DFT results

Crystal	Symmetry	Case	Functional	Remark	Result
ScAl5As5Se	P1	-	AM05	-	near-Fermi-level density of states (DOS, window half-width ≈ 0.4 eV) 0.207 states/eV per atom
TaRh6Pt5(010)	Cmmm	11.6 Å film	LDA	-	calculated band-gap energy 0.00 eV
Pd9NiIn2	P4/mmm	-	PBEsol	-	unit cell dimension a 3.936 angstrom; cell length c 11.58 angstrom
W2Mo2Ir3Pt	Pmm2	-	PBEsol	-	near-Fermi-level density of states (DOS, window half-width ≈ 0.4 eV) 0.564 states/eV per atom
theta-CuGa2	P4/mmm	(001) surface, 11.5 Å film	v2-sregTM	-	E_vac − EF 4.78 eV
Na2AgAuTe2	P-6m2	-	MACE-MPA-0 (machine-learned potential)	-	formation energy from the elements -0.55 eV/atom
Ba3Sr5S8	Amm2	-	HSE06	-	calculated band-gap energy 2.84 eV
V2MoRuCN	C2	-	r2SCAN	-	mean interatomic distance between vanadium and its 3 nearest neighbouring atoms 2.043 angstrom
Hf2CoSi2	C2/m	(010) surface, 5.8 Å film	HSE06	-	E_vac − EF 4.21 eV
Rb4HfTe4	I-42m	-	HSE06	-	unit cell dimension a 7.540 angstrom; cell length c 14.79 angstrom
Sc5Pd4Al	P4/mmm	(110) surface, 4.6 Å film	PBEsol	-	E_vac − EF 3.51 eV
K2Pb2O3	I213	Sn substituting for Pb, 1 in 8	LDA	doubtful: it includes the strain energy of another functional's geometry	substitution energy -0.75 eV